Calculated properties

## wurtzite ZnO (space group P63mc), Pt on Zn's site, charge -1, 1 unpaired electron, Pt relaxed off the site, no free-carrier scattering, 1e20 defects/cm³
PBEsol (partly with r2SCAN force constants) + T-matrix and Boltzmann transport results
remark: the same calculation in r2SCAN missed its lab check on dopants that give free carriers; the defect's scattering is probably a little low; leaves out scattering by the defect's spin or reorientation
mean defect-induced phonon scattering rate at 1.5 THz: 33 ns⁻¹
mean defect-induced phonon scattering rate at 2 THz: 100 ns⁻¹
mean defect-induced phonon scattering rate at 3 THz: 74 ns⁻¹
mean defect-induced phonon scattering rate at 4 THz: 67 ns⁻¹